According to r2SCAN molecular dynamics, the recoil ejection of S from the surface of bare zinc-blende ZnS(110) (kick along the outward normal to the S atom, which has 3 S-Zn bonds to the surface and lies 0.01 Å below the highest atom, 1.22 nm² cell at 0 K, one trajectory after a recoil of 7.819 eV) has an outward z-displacement of S at time 7.97 fs of 0.54 angstrom, an outward z-displacement of S at time 16.72 fs of 1.07 angstrom, an outward z-displacement of S at time 25.25 fs of 1.51 angstrom, an outward z-displacement of S at time 38.03 fs of 2.03 angstrom, an outward z-displacement of S at time 54.18 fs of 2.53 angstrom and an outward z-displacement of S at time 77.17 fs of 3.07 angstrom.